| Crystal | Symmetry | System | Method | Remark | E_surf [J/m2] |
|---|---|---|---|---|---|
| TaNiGe | Pnma | (001) surface, 3.6 Å film | HSE06 | doubtful: it includes the strain energy of another functional's geometry | 2.3 |